Simulation summary

[N12] PdAu3Cu2In3 (space group P-62m), neutral missing Cu atom, 27-atom supercell, elemental reference states (remark: doubtful: it includes the strain energy of another functional's geometry): formation energy = 0.26 eV
[hybrid DFT (HSE06)] CaBi2O6 (space group P42/mnm), neutral H interstitial, 36-atom cell, from the pure elements (remark: doubtful: it includes the strain energy of another functional's geometry): formation energy = -1.57 eV
[PET-OMat-S (machine-learned potential)] ZrTi3CrC5 (space group R3m), neutral missing C atom (site 1 of 5), 40-atom supercell, elemental reference states (remark: doubtful: the cells may differ in a second way, such as a distortion that only some of them made, so their differences needn't come from the stated change): formation energy = 0.60 eV
[DFT (LDA)] MgZn7O8 (space group Cm), neutral missing Zn atom (site 5 of 7), 32-atom supercell, elemental reference states (remark: doubtful: it includes the strain energy of another functional's geometry): formation energy = 6.40 eV
[DFT-PBEsol] Hf5Ge4 (space group P63/mcm), neutral Hf vacancy (8-fold site), 36-atom cell, Ge-rich: formation energy = 1.24 eV
[PET-OMat-S (machine-learned potential)] TiPt4Se10 (space group P-3m1), neutral Pt interstitial, 45-atom cell, from the pure elements (remark: doubtful: it includes the strain energy of another functional's geometry): formation energy = 0.70 eV
[hybrid DFT (HSE06)] Ga6P5As (space group P2), neutral missing Ga atom (next to 1 As and 3 P), 24-atom supercell, elemental reference states (remark: doubtful: it includes the strain energy of another functional's geometry): formation energy = 4.91 eV
[DFT (LDA)] YNi11Si (space group C2/m), neutral Y-on-Ni antisite defect (next to 12 Ni, 1 Si and 1 Y), 26-atom supercell, elemental reference states (remark: doubtful: it includes the strain energy of another functional's geometry): formation energy = -1.60 eV
[SevenNet-0 (machine-learned potential)] Sc2InF7 (space group Cmmm), neutral F vacancy (site 1 of 3), 30-atom cell, from the pure elements: formation energy = 4.74 eV
[MACE-MPA-0 (machine-learned potential)] ZrRhAs (space group F-43m), neutral Rh self-interstitial, 24-atom supercell, elemental reference states: formation energy = 1.64 eV
[DFT-PBEsol] Pt9Sn2Bi (space group P4/mmm), neutral missing Pt atom (site 3 of 4), 24-atom supercell, elemental reference states: formation energy = 0.74 eV
[r2SCAN+rVV10] MgMnBi2S4Br2 (space group C2/m), neutral Br-on-S antisite defect (3-fold site), 30-atom supercell, elemental reference states (remark: not the ground state; doubtful: it includes the strain energy of another functional's geometry): formation energy = 0.71 eV
[SCAN+rVV10] Hf8C3N2 (space group C2/m), neutral missing Hf atom (next to 2 C and 1 N), 26-atom supercell, elemental reference states (remark: doubtful: it includes the strain energy of another functional's geometry): formation energy = 3.93 eV
[MACE-MPA-0 (machine-learned potential)] Ba2Ti2O5 (space group P4/mmm), neutral Ti vacancy, 36-atom cell, from the pure elements: formation energy = 1.25 eV
[hybrid DFT (HSE06)] Zr2TiPd2Ni2As4 (space group P1), neutral Ni-on-Zr antisite defect (11-fold site), 33-atom supercell, elemental reference states (remark: doubtful: it includes the strain energy of another functional's geometry): formation energy = 3.75 eV
[MACE-MPA-0 (machine-learned potential)] Ti2Pt2S3Se5 (space group Pm), neutral missing S atom (site 2 of 3), 24-atom supercell, elemental reference states (remark: doubtful: it includes the strain energy of another functional's geometry): formation energy = 1.40 eV
[DFT (r2SCAN)] Mg2STe (space group I-42d), neutral S self-interstitial, 32-atom supercell, elemental reference states: formation energy = 0.85 eV
[hybrid DFT (HSE06)] Zr2Ge (space group P31m), neutral missing Zr atom (11-fold site), 27-site supercell, μ_Ge at the Ge-rich limit (remark: doubtful: it includes the strain energy of another functional's geometry): formation energy = 2.74 eV
[rev-vdW-DF2] Sr2Ir3AgGe4 (space group C222), neutral missing Ir atom (4-fold site), 30-atom supercell, elemental reference states (remark: doubtful: it includes the strain energy of another functional's geometry): formation energy = 0.40 eV
[MS0] Cd2SeTe (space group Pmm2), neutral missing Cd atom (site 3 of 6), 24-atom supercell, elemental reference states (remark: doubtful: it includes the strain energy of another functional's geometry): formation energy = 2.40 eV
[DFT (r2SCAN)] BaAg2AlSe4 (space group I222), neutral Ag-on-Al antisite, 32-atom cell, from the pure elements: formation energy = 3.81 eV
[hybrid DFT (HSE06)] K4Hf5O12 (space group P-3m1), neutral O vacancy (3-fold site), 42-atom cell, from the pure elements (remark: doubtful: it includes the strain energy of another functional's geometry): formation energy = 6.43 eV
[DFT-PBEsol] NbPt6Sn (space group P4/mmm), neutral Pt-on-Nb antisite defect, 32-atom supercell, elemental reference states: formation energy = 1.85 eV
[BEEF-vdW] TaW2Mo4 (space group I4mm), neutral W-on-Ta antisite defect, 35-atom supercell, elemental reference states (remark: doubtful: it includes the strain energy of another functional's geometry): formation energy = 0.38 eV